formula  space group  theory  single-crystal elastic constant C44 [GPa]  Poisson's ratio from the Hill-averaged bulk and shear moduli  speed of sound (longitudinal, polycrystalline) [km/s]  aggregate shear-wave velocity VS [km/s]  Debye temperature from elastic wave velocities [K]
RaCd2As2  P-3m1  DFT (PBEsol)  22.90  0.271  3.451  1.934  211.7
Hg5S2Te3  R3m  Stillinger-Weber (force field)  15.28  0.353  2.968  1.414  152.6
AuBaGe3  I4mm  MACE-MPA-0 (machine-learned potential)  28.47  0.331  3.456  1.736  201.7
ZrYGe  P4/nmm  PET-OMat-S (machine-learned potential)  45.31  0.289  4.552  2.480  288.8
Ca2SbH  P4/nmm  PET-MAD-S 1.6 (machine-learned potential)  23.71  0.201  4.770  2.917  338.1
Ru6NbTi  P4/mmm  PET-MAD-S 1.6 (machine-learned potential)  122.2  0.366  5.466  2.511  347.1
TlPbNaBr6  P312  SevenNet-l3i5+D3(BJ) (machine-learned potential)  6.62  0.366  2.396  1.102  115.4
VTa4MoC6  P-3m1  PET-OMAD-S (machine-learned potential)  207.5  0.276  6.439  3.579  542.7